## reaction Ir(C2H4)2(Cp)* + O* → Ir(cyclo[CCHCHCHCH])(C2H4)2* + OH* on Ir(111) precovered with 5.0 O per nm², surface cell area 1.61 nm²
harmonic transition-state theory on RPBE//rev-vdW-DF2 results
remark: a lower path, on which other bonds change too, may exist; may be too fast, as any rise to the separated fragments isn't counted
log₁₀(k1/s⁻¹), forward step, per site with θ = 1 for each adsorbed reactant, T = 200 °C: 5.9
log₁₀(k1/s⁻¹), forward step, per site with θ = 1 for each adsorbed reactant, T = 300 °C: 7.1
log₁₀(k1/s⁻¹), forward step, per site with θ = 1 for each adsorbed reactant, T = 400 °C: 8.0

## the reaction (CH3)2NNH2* → CH3N(CH2)NH2* + H* on Rh(111) precovered with 3.0 CH2CHCH2 per nm², 1.01 nm² cell
harmonic transition-state theory on RPBE//rev-vdW-DF2 results
remark: the barrier may be too high, as the path starts above the reactants' lowest state; the layer rearranges into a higher form than its reference, and a lower one may exist; may be too fast, as any rise to the separated fragments isn't counted; the reactant is unbound in this method, so this means little
log10 kf(200 °C) in s⁻¹: 2.2
log10 kf(300 °C) in s⁻¹: 4.1
log10 kf(400 °C) in s⁻¹: 5.5

## dissociation of adsorbed AlHI into AlH* and I* on Al-terminated NiAl(100)
harmonic transition-state theory on RPBE//rev-vdW-DF2 results
log10 kf(200 °C) in s⁻¹: 7.6
log10 kf(300 °C) in s⁻¹: 8.4
log10 kf(400 °C) in s⁻¹: 9.0
log10 of the reverse rate coefficient in s⁻¹ per surface site at 300 °C, for unit coverages of the reacting species: 4.6

## CNH2* → CNH* + H* step on a θ-CuAl2(101) slab with mixed Al/Cu termination
harmonic transition-state theory on r2SCAN+rVV10//rev-vdW-DF2 results
remark: the same calculation in rev-vdW-DF2 missed its lab check on barriers
log10 kf(200 °C) in s⁻¹: 3.6
log10 kf(300 °C) in s⁻¹: 5.3
log10 kf(400 °C) in s⁻¹: 6.5
log10 of the reverse rate coefficient in s⁻¹ per surface site at 300 °C, for unit coverages of the reacting species: 2.3

## reaction TiCpCl3* → TiCl3* + (Cp)* on Si-terminated C54-TiSi2(111) precovered with 13.9 H per nm², surface cell area 1.36 nm²
harmonic transition-state theory on RPBE//rev-vdW-DF2 results
remark: the surface itself rearranges; may include a further rebuilding of the surface; the path may rise further; a lower path may have been missed; only an estimate, as no saddle converged; may be too fast, as any rise to the separated fragments isn't counted; the reactant is unbound in this method, so this means little
log10 kf(200 °C) in s⁻¹: -11.8
log10 kf(300 °C) in s⁻¹: -7.7
log10 kf(400 °C) in s⁻¹: -4.8

## surface reaction MoCl4* + Si* → MoCl3* + SiCl* on the Si-terminated Mo5Si3(110) surface
harmonic transition-state theory on rev-vdW-DF2 results
remark: this method missed its lab check on barriers; a bond is so stretched that an adsorbate may be little more than its pieces; the barrier may be far too high, as the path may not begin at the reactant's lowest pose; the path may not begin at the reactant's pose
log₁₀(k1/s⁻¹), forward step, per site with θ = 1 for each adsorbed reactant, T = 200 °C: 5.0
log₁₀(k1/s⁻¹), forward step, per site with θ = 1 for each adsorbed reactant, T = 300 °C: 6.5
log₁₀(k1/s⁻¹), forward step, per site with θ = 1 for each adsorbed reactant, T = 400 °C: 7.5

## dissociation of adsorbed Si3H8 into adsorbed SiH3SiH2 and SiH3 on the Si-terminated (112) surface of tetragonal WSi2 carrying 4.8 CH3 per nm², surface cell area 1.24 nm²
harmonic transition-state theory on r2SCAN+rVV10//rev-vdW-DF2 results
remark: the same calculation in rev-vdW-DF2 missed its lab check on clean surfaces' barriers; the barrier may be too high, as the path starts above the reactants' lowest state; the layer rearranges into a higher form than its reference, and a lower one may exist; DFT didn't follow the whole path
log10 kf(200 °C) in s⁻¹: -7.3
log10 kf(300 °C) in s⁻¹: -4.0
log10 kf(400 °C) in s⁻¹: -1.7
log10(reaction probability per collision from the gas) at 300 °C, site blocking by the layer ignored: -18.0

## the reaction CH3OH* → CH3* + OH* on Mo(110) precovered with 2.3 acac per nm², 1.75 nm² cell, acac: acetylacetonate
harmonic transition-state theory on RPBE//rev-vdW-DF2 results
remark: the layer has a lower arrangement that the search missed; the barrier may be too low, as DFT didn't follow the whole path
log10 kf(200 °C) in s⁻¹: 2.9
log10 kf(300 °C) in s⁻¹: 4.9
log10 kf(400 °C) in s⁻¹: 6.4
log10(reaction probability per collision from the gas) at 300 °C, site blocking by the layer ignored: -13.3

## the reaction Hf(NH2)F3* → HfF3* + NH2* on Hf/N-terminated HfN(100)
harmonic transition-state theory on optB88-vdW//rev-vdW-DF2 results
remark: the same calculation in rev-vdW-DF2 missed its lab check on barriers
log10 kf(200 °C) in s⁻¹: 1.4
log10 kf(300 °C) in s⁻¹: 3.5
log10 kf(400 °C) in s⁻¹: 5.0
log10 of the reverse rate coefficient in s⁻¹ per surface site at 300 °C, for unit coverages of the reacting species: 10.6

## surface reaction SiH3CH3_ad → SiH2CH3_ad + H_ad on Si-terminated Mo3Si(110) in the presence of 11.1 coadsorbed C per nm², surface cell area 1.35 nm²
harmonic transition-state theory on optB88-vdW//rev-vdW-DF2 results
remark: the same calculation in rev-vdW-DF2 missed its lab check on clean surfaces' barriers; the surface itself rearranges; the layer rearranges into a lower form than its reference; an adsorbed state may be short-lived; it may split as it lands; the layer has a lower arrangement that the search missed; counts from the reactant's rearranged layer; may include a further rebuilding of the surface
log10 kf(200 °C) in s⁻¹: 6.2
log10 kf(300 °C) in s⁻¹: 7.1
log10 kf(400 °C) in s⁻¹: 7.8

## Si2H6(ads) → SiH3SiH2(ads) + H(ads) on Si-terminated TaSi2(10-12), CH3O-precovered at 7.9 nm⁻², surface cell area 1.53 nm²
harmonic transition-state theory on r2SCAN+rVV10//rev-vdW-DF2 results
remark: the same calculation in rev-vdW-DF2 missed its lab check on clean surfaces' barriers; the surface itself rearranges; the layer rearranges into a lower form than its reference; an adsorbed state may be short-lived; it may split as it lands; the layer has a lower arrangement that the search missed; counts from the reactant's rearranged layer; the top may be too high, as its layer is in a higher form than the reactant's; the search may have missed a lower arrangement of the layer; may include a further rebuilding of the surface; the barrier may be far too high, as the top wasn't joined to the reactant; no saddle, as the path falls straight to the products
log10 kf(200 °C) in s⁻¹: 4.6
log10 kf(300 °C) in s⁻¹: 5.5
log10 kf(400 °C) in s⁻¹: 6.2

## reaction Ru(Me-amd)2(CO)2* → Ru(CH3NC(CH3)NCH2)(Me-amd)(CO)2* + H* on Ru(0001) precovered with 15.7 Zn per nm², 1.59 nm² cell, Me-amd: N,N'-dimethylacetamidinate
harmonic transition-state theory on rev-vdW-DF2 results
remark: this method missed its lab check on clean surfaces' barriers; may be too fast, as any rise to the separated fragments isn't counted
log10 kf(200 °C) in s⁻¹: 0.2
log10 kf(300 °C) in s⁻¹: 2.3
log10 kf(400 °C) in s⁻¹: 3.8
log10 of the reactive uptake coefficient per gas-surface collision at T = 300 °C: -11.8

## reaction ScCp2Cl* → ScCpCl* + (Cp)* on Al/Sc-terminated Al3Sc(111) precovered with 15.3 Al per nm², surface cell area 2.03 nm²
harmonic transition-state theory on r2SCAN+rVV10//rev-vdW-DF2 results
remark: the same calculation in rev-vdW-DF2 missed its lab check on clean surfaces' barriers; the surface itself rearranges; the layer rearranges into a higher form than its reference, and a lower one may exist; only an estimate, as no saddle converged; may be too fast, as any rise to the separated fragments isn't counted; DFT didn't follow the whole path
log10 kf(200 °C) in s⁻¹: 0.6
log10 kf(300 °C) in s⁻¹: 2.8
log10 kf(400 °C) in s⁻¹: 4.3
log10 of the reactive uptake coefficient per gas-surface collision at T = 300 °C: -1.6

## the reaction Ni(EtCp)2* → Ni(EtCp)* + (EtCp)* on Ni/Si-terminated NiSi(111) precovered with 3.9 I per nm², 1.54 nm² cell
harmonic transition-state theory on r2SCAN+rVV10//rev-vdW-DF2 results
remark: the same calculation in rev-vdW-DF2 missed its lab check on clean surfaces' barriers; the barrier may be too high, as the path starts above the reactants' lowest state; may be too fast, as any rise to the separated fragments isn't counted
log10 kf(200 °C) in s⁻¹: -0.4
log10 kf(300 °C) in s⁻¹: 1.8
log10 kf(400 °C) in s⁻¹: 3.4

## the reaction Al(CH3CH(CH2)CH3)2(Cp)* → Al(CH3CH(CH2)CH3)2* + (Cp)* on Al-terminated RuAl(100)
harmonic transition-state theory on r2SCAN+rVV10//rev-vdW-DF2 results
remark: the same calculation in rev-vdW-DF2 missed its lab check on barriers; an adsorbate's ring lies on the surface, and has nearly left its metal; no saddle, and the path may rise further
log10 kf(200 °C) in s⁻¹: 10.5
log10 kf(300 °C) in s⁻¹: 10.8
log10 kf(400 °C) in s⁻¹: 11.0

## reaction H2* + Cl* → HCl* + H* on Si-terminated IrSi(011) (axes b < a < c) precovered with 8.9 Cl per nm², surface cell area 1.57 nm²
harmonic transition-state theory on r2SCAN+rVV10//rev-vdW-DF2 results
remark: the same calculation in rev-vdW-DF2 missed its lab check on clean surfaces' barriers
log₁₀(k1/s⁻¹), forward step, per site with θ = 1 for each adsorbed reactant, T = 200 °C: 6.6
log₁₀(k1/s⁻¹), forward step, per site with θ = 1 for each adsorbed reactant, T = 300 °C: 7.7
log₁₀(k1/s⁻¹), forward step, per site with θ = 1 for each adsorbed reactant, T = 400 °C: 8.5
log10 of the reverse rate coefficient in s⁻¹ per surface site at 300 °C, for unit coverages of the reacting species: 2.6

## cyclo[CH(SiCl2)CHCHCHCH]* → cyclo[CH(SiCl)CHCHCHCH]* + Cl* on the Mo/Si-terminated tetragonal MoSi2(110) surface
harmonic transition-state theory on RPBE//rev-vdW-DF2 results
log10 kf(200 °C) in s⁻¹: 12.0
log10 kf(300 °C) in s⁻¹: 12.1
log10 kf(400 °C) in s⁻¹: 12.2
log10 of the reverse rate coefficient in s⁻¹ per surface site at 300 °C, for unit coverages of the reacting species: 10.8

## CH3CH(CH3)OH(ads) → CH3CH(CH2)OH(ads) + H(ads) on the Pt(111) surface
harmonic transition-state theory on rev-vdW-DF2 results
remark: this method missed its lab check on barriers
log10 kf(200 °C) in s⁻¹: 4.9
log10 kf(300 °C) in s⁻¹: 6.2
log10 kf(400 °C) in s⁻¹: 7.1
log10 of the reverse rate coefficient in s⁻¹ per surface site at 300 °C, for unit coverages of the reacting species: 5.3
log10 of the reactive uptake coefficient per gas-surface collision at T = 300 °C: -4.1

## CH–O bond-breaking step HCO* → CH* + O* on Al-terminated D023-ZrAl3(110)
harmonic transition-state theory on r2SCAN+rVV10//rev-vdW-DF2 results
remark: the same calculation in rev-vdW-DF2 missed its lab check on barriers
log10 kf(200 °C) in s⁻¹: 11.5
log10 kf(300 °C) in s⁻¹: 11.9
log10 kf(400 °C) in s⁻¹: 12.1
log10 of the reverse rate coefficient in s⁻¹ per surface site at 300 °C, for unit coverages of the reacting species: -8.5

## reaction Ti(CH3NCH2)(N(CH3)2)* → Ti(N(CH3)2)* + CH3NCH2* on Al-terminated Al3Ti(110) precovered with 8.6 C per nm², surface cell area 1.4 nm²
harmonic transition-state theory on r2SCAN+rVV10//rev-vdW-DF2 results
remark: the same calculation in rev-vdW-DF2 missed its lab check on clean surfaces' barriers; the surface itself rearranges; the layer rearranges into a higher form than its reference, and a lower one may exist; the layer has a lower arrangement that the search missed; the barrier may be too high, as the path starts above the reactants' lowest state; may include a further rebuilding of the surface
log10 kf(200 °C) in s⁻¹: -4.9
log10 kf(300 °C) in s⁻¹: -1.7
log10 kf(400 °C) in s⁻¹: 0.6

## the reaction CH2OH* → CH2* + OH* on Al/Cu-terminated η2-CuAl(001) (axes b < c < a)
harmonic transition-state theory on optB88-vdW//rev-vdW-DF2 results
remark: the same calculation in rev-vdW-DF2 missed its lab check on barriers
log10 kf(200 °C) in s⁻¹: 8.6
log10 kf(300 °C) in s⁻¹: 9.6
log10 kf(400 °C) in s⁻¹: 10.3
log10 of the reverse rate coefficient in s⁻¹ per surface site at 300 °C, for unit coverages of the reacting species: -2.4

## CoI2(a) → CoI(a) + I(a) on CoSi2(110)-Co/Si
harmonic transition-state theory on r2SCAN+rVV10//rev-vdW-DF2 results
remark: the same calculation in rev-vdW-DF2 missed its lab check on barriers; DFT didn't follow the whole path
log10 kf(200 °C) in s⁻¹: 13.0
log10 kf(300 °C) in s⁻¹: 13.1
log10 kf(400 °C) in s⁻¹: 13.1
log10 of the reverse rate coefficient in s⁻¹ per surface site at 300 °C, for unit coverages of the reacting species: 1.2